DFT results

transition state for the gas-phase ligand-exchange reaction SiF4 + Al(C2H5)3 → SiF3CH2CH3 + Al(C2H5)2F, on the singlet potential energy surface by ωB97X-D3(BJ) → r_Al–F (forming bond) 1.96 Å, Mayer bond order of the forming Al-F bond 0.35
post-reactive complex for MoOF4 + AlH3 → MoH(O)F3 + AlH2F (ligand exchange, gas phase), multiplicity = 1 by ωB97X-V → d(Al–F) for the bond formed by the reaction 1.65 Å, MBO(Al–F) for the bond formed during the reaction 1.11
pre-reactive complex for gas-phase ligand exchange between TaF5 and Al(C2H5)3 to form Ta(C2H5)F4 and Al(C2H5)2F, multiplicity = 1 by ωB97X-D3(BJ) → d(Al–F) for the bond formed by the reaction 2.05 Å, MBO(Al–F) for the bond formed during the reaction 0.26
gaseous AlFCl2 by PBE0-D3(BJ) → R(Al-F), central atom-ligand 1.633 Å, R(Al-Cl), central atom-ligand 2.064 Å, IAO partial charge of the central Al atom 1.30 e, Q_Bader of the central Al 2.46 e